Computed values

When intermetallic W2Ga2Al7 (space group C2/m, monoclinic) is calculated with rMS-RPBEl (remark: doubtful: it includes the strain energy of another functional's geometry), the formation enthalpy is -0.05 eV atom⁻¹.
We ran DD-r²SCANH on an O dopant on a Cl site in rubidium ruthenium chloride (RbRuCl6) (space group R-3m, rhombohedral) (sublattice concentration 1/24) and found that its calculated largest spacing between adjacent energy levels near the Fermi level is 1.457 eV, its calculated E_gap (HOMO-LUMO) is 1.457 eV, its net spin magnetization integrated over the cell is 3 μB and its highest spin moment of any atom is 2.057 μB.